- Ca$_{4}$In$_{5}$ (space group No. 194): DFT-r2SCAN mean atomic volume 30 A^3/atom
- Ag$_{2}$CuMnF$_{8}$ (space group No. 119): r2SCAN+U mean atomic volume 13 A^3/atom
- Ta$_{2}$V$_{3}$Mo$_{3}$ (space group No. 71): DFT-r2SCAN mean atomic volume 15 A^3/atom
- RbCuWS4 (space group P21/m): r2SCAN+rVV10 mean atomic volume 25 A^3/atom
- Y$_{3}$ScRu$_{8}$ (space group No. 160): DFT-r2SCAN mean atomic volume 17 A^3/atom
- AgGa2 (space group I4/mcm): DFT-r2SCAN mean atomic volume 18 A^3/atom
- MgHgS$_{2}$ (space group No. 166): DFT-r2SCAN mean atomic volume 24 A^3/atom
- CaEu2Ag3Pb3 (space group P-6m2): DFT-r2SCAN mean atomic volume 27 A^3/atom
- Y$_{3}$RuGa$_{3}$ (space group No. 12): DFT-r2SCAN mean atomic volume 22 A^3/atom
- SrAlI (space group No. 160): r2SCAN+rVV10 mean atomic volume 36 A^3/atom
- Ca$_{2}$AsP (space group No. 187): r2SCAN+rVV10 mean atomic volume 25 A^3/atom
- Zr$_{4}$CoBi (space group No. 11): DFT-r2SCAN mean atomic volume 22 A^3/atom
- MgCdGe$_{2}$O$_{6}$ (space group No. 15): DFT-r2SCAN mean atomic volume 12 A^3/atom
- HfPd$_{3}$Ga$_{2}$ (space group No. 164): DFT-r2SCAN mean atomic volume 16 A^3/atom
- Sc$_{2}$CoCu (space group No. 123): DFT-r2SCAN mean atomic volume 16 A^3/atom
- Zr2Ni3AgAl2 (space group P3m1): DFT-r2SCAN mean atomic volume 15 A^3/atom